[r2SCAN+rVV10//rev-vdW-DF2] B-transfer step from adsorbed BOH to the Mo(321) surface, BOH* → OH* + B* (remark: the same calculation in rev-vdW-DF2 missed its lab check): activation barrier relative to the adsorbed reactant = 0.63 eV
[optB88-vdW//rev-vdW-DF2] the reaction CH3CC* → CH2CC* + H* on Si-terminated TaSi2(10-12) (remark: the same calculation in rev-vdW-DF2 missed its lab check): activation barrier relative to the adsorbed reactant = 1.42 eV